Q: What does LAK on r2SCAN geometries give for an In atom (bonded to 6 O; to 5 O without the defect; 2.91 Å from the defect) at interstitial H (charge -1; as a hydroxyl; nearest metals Zn at 2.1 Å, Ga at 2.4 Å, In at 2.5 Å, Zn at 2.6 Å and Zn at 2.7 Å) in InGaZnO₄ with an amorphous structure (remark: such values missed their lab check, which had only other elements; a learned potential made the glass; metals trap two of the electrons, and in HSE06 such forms are almost never as stable as charge +1; includes a lasting rearrangement of the glass)?
A: The ¹¹⁵In NMR quadrupolar coupling parameter C_Q is 192 MHz.

Task: estimate the HSE06 on r2SCAN geometries result for an In atom (bonded to 5 O; to 6 O without the defect; 2.38 Å from the defect) at an O vacancy holding two H (charge +2; as one H on metal and a hydroxyl; the missing O was bonded to 2 In and 2 Ga; nearest metals Ga at 1.8 Å, Ga at 2.2 Å, In at 2.4 Å, In at 2.5 Å and Zn at 3.5 Å) in a-In–Ga–Zn–O with cation ratio In:Ga:Zn = 4:2:3 (remark: such values missed their lab check, which had only other elements; a learned potential made the glass).
Answer: ¹¹⁵In NMR quadrupolar coupling parameter C_Q 297 MHz

Q: What does LAK on r2SCAN geometries give for an In atom (bonded to 5 O; to 4 O without the defect; 3.86 Å from the defect) at interstitial H (charge -1; as H on metal; nearest metals In at 1.8 Å, In at 2.3 Å, Zn at 2.4 Å, Zn at 3.0 Å and Zn at 3.1 Å) in a-In–Ga–Zn–O with cation ratio In:Ga:Zn = 2:1:1 (remark: such values missed their lab check, which had only other elements; a learned potential made the glass; usually not the lowest form at this charge)?
A: The ¹¹⁵In NMR quadrupolar coupling parameter C_Q is 240 MHz.

Task: estimate the r2SCAN with semicore states result for an In atom (bonded to 4 O at 1.99 to 2.06 Å) in a-In–Ga–Zn–O with cation ratio In:Ga:Zn = 4:1:1 (defect-free quenched configuration #2) (remark: such values missed their lab check, which had only other elements; a learned potential made the glass).
Answer: ¹¹⁵In NMR quadrupolar coupling parameter C_Q -137 MHz

Task: estimate the HSE06 on r2SCAN geometries result for an In atom (neighbours O at 2.06, 2.26, 2.30, 2.37 and 2.40 Å; H at 1.73 Å; nearest metal Ga at 2.94 Å; 1.73 Å from the defect) at an O vacancy holding one H (charge +1; as H on metal; the missing O was bonded to 4 In; nearest metals In at 2.1 Å, In at 2.2 Å, In at 2.3 Å, In at 3.0 Å and Ga at 3.3 Å) in amorphous In-Ga mixed oxide with a molar In-to-Ga ratio of 3:1 (remark: such values missed their lab check, which had only other elements; a learned potential made the glass).
Answer: ¹¹⁵In NMR quadrupolar coupling parameter C_Q -536 MHz and asymmetry parameter η of the electric field gradient tensor 0.30

Q: What does HSE06 on r2SCAN geometries give for an In atom (bonded to 6 O; 2.78 Å from the defect) at interstitial H (charge -1; as a hydroxyl; nearest metals In at 2.4 Å, In at 2.6 Å, In at 2.7 Å, In at 2.8 Å and Ga at 3.1 Å) in amorphous In-Ga mixed oxide with a molar In-to-Ga ratio of 2:1 (remark: such values missed their lab check, which had only other elements; a learned potential made the glass; metals trap two of the electrons, and in HSE06 such forms are almost never as stable as charge +1)?
A: The ¹¹⁵In NMR quadrupolar coupling parameter C_Q is 241 MHz.

Q: What does HSE06 on r2SCAN geometries give for an In atom (bonded to 5 O and 1 H; to 6 O without the defect; 1.92 Å from the defect) at an O vacancy holding one H (charge -1; as H on metal; the missing O was bonded to 3 In; nearest metals In at 1.8 Å, In at 1.9 Å, In at 2.2 Å, In at 3.5 Å and In at 3.5 Å) in amorphous In2O3 (remark: such values missed their lab check, which had only other elements; a learned potential made the glass; it may ionize in a larger cell; metals trap two of the electrons, and in HSE06 such forms are almost never as stable as charge +1)?
A: The ¹¹⁵In NMR quadrupolar coupling parameter C_Q is -149 MHz.